{"compound": "NaTlW2O8", "space_group": "I-4, #82", "method": "r2SCAN", "formation enthalpy [eV per atom]": -2.0}
{"compound": "CaMgNi3Si", "space_group": "R3m", "method": "PBE", "formation enthalpy [eV per atom]": -0.4}
{"compound": "Tl4CdTe3", "space_group": "Iba2, #45", "method": "r2SCAN+rVV10", "formation enthalpy [eV per atom]": -0.4}
{"compound": "Fe5N4", "space_group": "R3m, #160", "method": "r2SCAN", "formation enthalpy [eV per atom]": 0.1}
{"compound": "RbTl2IBr2", "space_group": "P-3m1, #164", "method": "r2SCAN+rVV10", "formation enthalpy [eV per atom]": -1.2}
{"compound": "CsRbO", "space_group": "R-3m", "method": "r2SCAN", "formation enthalpy [eV per atom]": -1.1}
{"compound": "TlI3", "space_group": "Pmma, #51", "method": "r2SCAN+rVV10", "formation enthalpy [eV per atom]": -0.3}
{"compound": "Na2Pd2O3", "space_group": "P-1", "method": "r2SCAN", "formation enthalpy [eV per atom]": -1.0}
{"compound": "Zr2Co3Sn2", "space_group": "P-4m2, #115", "method": "r2SCAN", "formation enthalpy [eV per atom]": -0.4}
{"compound": "Sc3SBr7", "space_group": "P3m1, #156", "method": "r2SCAN+rVV10", "formation enthalpy [eV per atom]": -2.0}
{"compound": "Ca2HfTiO6", "space_group": "R3, #146", "method": "r2SCANh", "formation enthalpy [eV per atom]": -3.5}
{"compound": "K2TeO3", "space_group": "P-3, #147", "method": "PBE", "formation enthalpy [eV per atom]": -1.5}
{"compound": "PtTe", "space_group": "R-3m", "method": "r2SCAN+D4", "formation enthalpy [eV per atom]": -0.4}
{"compound": "foordite SnNb2O6", "method": "r2SCAN+rVV10", "formation enthalpy [eV per atom]": -2.6}
{"compound": "Cd2Mn3CrO8", "space_group": "R-3", "method": "r2SCAN", "formation enthalpy [eV per atom]": -1.9}
{"compound": "NdSn4Sb4", "space_group": "P-3m1", "method": "r2SCAN+rVV10", "formation enthalpy [eV per atom]": -0.3}